1. an O vacancy with added H and F near the interface of amorphous SiO2 on amorphous InGaZnO4 (model 2), 3.2 Å into the amorphous InGaZnO4 from interface 1: HISS (remark: one site in one model; shallow levels aren't counted) Fermi-level-independent charge state in the band gap of amorphous InGaZnO4 2 e
2. O vacancy in the vicinity of the a-InGaZnO4/a-Al2O3 interface, 1.4 Å from interface 2 in a-Al2O3, coordinated by 3 Al: DFT-HSE06 (remark: one site in one model; shallow levels aren't counted; a nearby site is lower; a lower state of another sort isn't counted; a lower structure may be missing) Fermi-level-independent charge state in the band gap of amorphous InGaZnO4 2 e